DFT results

According to HISS, a Si vacancy near the interface of Al2O3 on Si(001) (4.6 Å into the Si from interface 1, the upper (001) face of Si against Al2O3, at a site bonded to 4 Si, Fermi level at the VBM of Si, against Si) (remark: one site in one model; a nearby site is lower; a lower state of another sort isn't counted; not converged with the cell's size; not checked against measurements) has an E_f (q = +1) of 3.69 eV.
According to r2SCAN+rVV10, a single Hf adatom on W(100) (remark: this method missed its lab check on barriers; the slab's magnetism may be an artefact) has a hopping barrier along the easiest diffusion direction of 1.287 eV, an E_a for hopping along the second-fastest diffusion direction of 1.826 eV and an exchange diffusion barrier with a surface atom of 2.030 eV.
According to r2SCAN with HSE06 band edges, interstitial Cl in YAG (Y3Al5O12) in Ia-3d (remark: a lower state may be missing) has a highest thermodynamically stable charge state of 3 e.
At the r2SCAN+rVV10 level, zinc blende Al0.75Sc0.25N with C on 4.17% of the anion sites and O on 4.17% of the anion sites (0 GPa, Al36Sc12C2N44O2 quasirandom supercell, single configuration) shows a mean q_B(Al) of 2.48 e, a mean q_B(Sc) of 1.87 e, a mean q_B(N) of -2.33 e, a mean q_B(O) of -1.63 e and a mean q_B(C) of -3.04 e.
According to transition-state theory with Eckart tunneling on ωB97M-V//ωB97X-D3(BJ), the homogeneous gas-phase protolytic reaction between GaF2I and HI producing GaFI2 and HF (remark: this method missed its lab check on rates; overstated, as the saddle lies below the reactants) has a log10 P_rxn (per collision, T = 100 °C, high-pressure limit) of -2.1, a log10 P_rxn (per collision, T = 200 °C, high-pressure limit) of -2.4, a log10 P_rxn (per collision, T = 300 °C, high-pressure limit) of -2.6 and a log10 P_rxn (per collision, T = 400 °C, high-pressure limit) of -2.8.
According to PBEsol ΔSCF on HSE06 geometries, an O atom (bonded to 2 Ga at 1.81 to 1.82 Å with an angle of 110°; 3.7 Å from the defect's centre; 4.4 Å into the amorphous InGaZnO4 from the interface) at a Ga vacancy with added 2 H (charge -1; 4.0 Å into the amorphous InGaZnO4 from the interface) in a stack of a-HfO2 on a-InGaZnO4 (remark: atoms' shifts narrowly missed their lab check; one small model of the interface; includes a wider rearrangement of the stack; the passivant doesn't stay bonded at the defect) has an O 1s chemical shift relative to the same atom in the absence of the defect of -0.70 eV, an initial-state O 1s binding energy shift relative to the same atom in the defect-free structure of -0.58 eV and a core-hole screening contribution to the O 1s shift with respect to the same atom in the absence of the defect of -0.12 eV.
At the harmonic transition-state theory on RPBE//rev-vdW-DF2 level, the reaction Ti(N(CH3)2)2Cl2* → Ti(CH3NCH2)(N(CH3)2)Cl2* + H* on Si-terminated C49-TiSi2(021) (axes a < c < b) (remark: the barrier may be too low, as DFT didn't follow the whole path; the reactant is unbound in this method, so this means little) shows a log10 k_fwd (s⁻¹) at 200 °C of 2.9, a log10 k_fwd (s⁻¹) at 300 °C of 4.6 and a log10 k_fwd (s⁻¹) at 400 °C of 5.8.
According to DFT-PBEsol, wurtzite AlN with Y on 8.33% of the cation sites ((0001) film at -2% biaxial strain, one quasi-random Al44Y4N48 cell, lowest unconstrained path found for polarization reversal in 48 formula units) (remark: not checked against measurements) has a switching barrier E_b of 73.8 meV per formula unit.